Simulation summary

When a sheet of monoclinic InGaSe2 [Cm] (1-layer slab) is calculated with GLLB-SC, the directionally averaged hole effective mass (harmonic mean) is 3.137 mₑ.
When rhombohedral GaVC2 [R3m] is calculated with DFT-PBEsol, the directionally averaged hole effective mass (harmonic mean) is 0.879 mₑ, the Voigt–Reuss–Hill shear modulus is 58.02 GPa, the VRH-averaged elastic modulus E is 156.8 GPa, the C11 is 285.4 GPa and the C12 is 146.8 GPa.
When a sheet of B6C3SeS2 is calculated with r2SCAN+rVV10, the directionally averaged hole effective mass (harmonic mean) is 0.358 mₑ.
When BiSb3SSe5 [Cm] is calculated with DFT (LDA) (remark: doubtful: the gap is so narrow that the bands may be inverted), the directionally averaged hole effective mass (harmonic mean) is 0.316 mₑ.
We ran vdW-DF-C09 on WMoSe4 [C2/m] and found that its directionally averaged hole effective mass (harmonic mean) is 0.946 mₑ.
We ran DFT-PBEsol on monoclinic YAl2GaN4 [P2/m] and found that its directionally averaged hole effective mass (harmonic mean) is 0.410 mₑ.
We ran rev-vdW-DF2 on a sheet of rhombohedral GeSe [R3m] (1 layer) (remark: doubtful) and found that its directionally averaged hole effective mass (harmonic mean) is 0.292 mₑ.
When InGaAlAs3 [Pm] is calculated with DFT-PBEsol, the directionally averaged hole effective mass (harmonic mean) is 0.085 mₑ.
We ran DFT-PBE on monoclinic Ge2Sn3SiN8 [Cm] and found that its directionally averaged hole effective mass (harmonic mean) is 0.790 mₑ and its GeSi2N4–GeSn2N4 mixing energy (R3m endmembers as reference) is 57.04 meV atom⁻¹.
When orthorhombic MgCdHgTe3 [Imm2] is calculated with GLLB-SC, the directionally averaged hole effective mass (harmonic mean) is 0.238 mₑ.
When rhombohedral Al5PAs4 [R3m] is calculated with DFT-PBEsol, the directionally averaged hole effective mass (harmonic mean) is 0.263 mₑ, the Voigt–Reuss–Hill shear modulus is 40.57 GPa, the VRH-averaged elastic modulus E is 103.1 GPa, the C11 is 137.0 GPa and the C12 is 48.20 GPa.
We ran DFT-PBE on rhombohedral Sc2BiAlO6 [R-3] and found that its directionally averaged hole effective mass (harmonic mean) is 2.506 mₑ, its Voigt–Reuss–Hill shear modulus is 69.74 GPa, its VRH-averaged elastic modulus E is 179.3 GPa, its C11 is 298.9 GPa, its C12 is 118.7 GPa and its C13 is 61.77 GPa.
We ran DFT (LDA) on orthorhombic Sn4Si3GeO16 [Pmm2] and found that its directionally averaged hole effective mass (harmonic mean) is 1.443 mₑ.
We ran PBE+D3 on a sheet of 1T-SnSSe (1-layer slab) and found that its directionally averaged hole effective mass (harmonic mean) is 0.348 mₑ.
We ran PBE+D3(BJ) on rhombohedral SbI3 and found that its directionally averaged hole effective mass (harmonic mean) is 1.170 mₑ.
We ran DFT (LDA) on rhombohedral Sb2STe2 [R3m] and found that its directionally averaged hole effective mass (harmonic mean) is 0.250 mₑ.
When cubic antiperovskite Na3OCl is calculated with DFT-PBE, the directionally averaged hole effective mass (harmonic mean) is 1.703 mₑ.
When Li3Cu2Cl5 [C2/m] is calculated with DFT-PBEsol, the directionally averaged hole effective mass (harmonic mean) is 2.474 mₑ.
When monoclinic SnGeSi6O16 [C2] is calculated with SCAN, the directionally averaged hole effective mass (harmonic mean) is 3.360 mₑ.
We ran DFT-r2SCAN on VZr2NbO8 [I-4] (remark: doubtful) and found that its directionally averaged hole effective mass (harmonic mean) is 4.052 mₑ.
When monoclinic Pb2SnSTe2 [Cm] is calculated with DFT-PBE, the directionally averaged hole effective mass (harmonic mean) is 0.167 mₑ.
When Ga2Al2SiO8 [C2/m] is calculated with DFT-PBEsol (remark: doubtful), the directionally averaged hole effective mass (harmonic mean) is 4.111 mₑ.
When rhombohedral Na2TaNbO6 [R3] is calculated with DFT-PBEsol (remark: doubtful), the directionally averaged hole effective mass (harmonic mean) is 3.359 mₑ.
We ran rev-vdW-DF2 on monoclinic W2Mo2SeSTe6 [Cm] (remark: doubtful) and found that its directionally averaged hole effective mass (harmonic mean) is 0.610 mₑ.